Computed values

HSE06 ΔSCF on r2SCAN+rVV10 geometries run on bare, unpassivated amorphous HfO2, surface Hf atom (bonded to 5 O, and to F of the adsorbate; 1.7 Å below the adsorbate-free surface's top heavy atom) beside reacted HF (split into F (on Hf) and H (on O)), coverage 0.84 per nm² (remark: its lab check passed, but had no case like this; one small patch, and a learned potential made the glass; other products may be lower; less sure for a transition metal in a compound) finished: Hf 4f7/2 binding energy shift relative to the substrate peak = 0.34 eV